Within PBEsol, a thin film exposing the (110) face of Al5Ni2Pt2Rh (approximately 8 Å thick, indexed in the ordered unit cell, with Ir on the outermost Pt sites) is found to have an average nearest-neighbor distance of 2.487 Å, a z_max − z_min of the atomic positions of 6.772 Å and a nearest-neighbor distance between a substituted site and the rest of the film of 2.473 Å.

Within HSE06, the ordered In0.4Ga0.6Sb (100) surface (space group I-4m2) (8.9 Å thick film) is found to have an average nearest-neighbor distance of 2.702 Å, a slab thickness between the outermost nuclei of 7.530 Å and a shortest interatomic contact of 2.634 Å.

Within PBEsol, a thin film exposing the (001) face of PdSr2 (roughly 10 Å in thickness, outermost Sr sites occupied by Ca) is found to have an average nearest-neighbor distance of 3.002 Å, a z_max − z_min of the atomic positions of 8.675 Å and a nearest-neighbor distance between a substituted site and the rest of the film of 2.960 Å.

the Hf3In3Ti2 (11-20) surface (space group P6_3/mcm) (8.2 Å thick film) was studied in r2SCAN, where its average nearest-neighbor distance equals 2.832 Å, its slab thickness between the outermost nuclei equals 7.588 Å and its shortest interatomic contact equals 2.651 Å.

the Co3Fe2Ni2 (11-20) surface (space group R3m) (3.7 Å thick film) was studied in r2SCAN, where its average nearest-neighbor distance equals 2.321 Å, its slab thickness between the outermost nuclei equals 2.517 Å and its shortest interatomic contact equals 2.190 Å.

the Mo3W4 (001) surface (space group C2/m) (10.4 Å thick film) was studied in r2SCAN, where its average nearest-neighbor distance equals 2.626 Å, its slab thickness between the outermost nuclei equals 9.264 Å and its shortest interatomic contact equals 2.554 Å.

Within HSE06, the HfMg2O4 (100) surface (space group C2/m) (21.1 Å thick film) is found to have an average nearest-neighbor distance of 1.964 Å, a slab thickness between the outermost nuclei of 19.14 Å and a shortest interatomic contact of 1.899 Å.

the Ge2NbTi2 (100) surface (space group P4/mbm) (10.2 Å thick film) was studied in r2SCAN, where its average nearest-neighbor distance equals 2.589 Å, its slab thickness between the outermost nuclei equals 8.880 Å and its shortest interatomic contact equals 2.539 Å.

Within HSE06, the Ba2F6Mg (100) surface (space group I4/mmm) (4.0 Å thick film) is found to have an average nearest-neighbor distance of 2.211 Å, a slab thickness between the outermost nuclei of 4.191 Å and a shortest interatomic contact of 1.904 Å.

Within PBEsol, a (11-20) film of Sc2SiS (about 7 Å thick ({110} on the underlying cubic axes), with In for the outermost Sc) is found to have an average nearest-neighbor distance of 2.537 Å, a z_max − z_min of the atomic positions of 5.898 Å and a nearest-neighbor distance between a substituted site and the rest of the film of 2.716 Å.

Within r2SCAN, the Nb3Ru5Ti2 (100) surface (space group C2/m) (19.4 Å thick film) is found to have an average nearest-neighbor distance of 2.587 Å, a slab thickness between the outermost nuclei of 18.00 Å and a shortest interatomic contact of 2.466 Å.

the Cs2MgSnTe4 (100) surface (space group I-42m) (4.5 Å thick film) was studied in HSE06, where its average nearest-neighbor distance equals 3.025 Å, its slab thickness between the outermost nuclei equals 2.812 Å and its shortest interatomic contact equals 2.769 Å.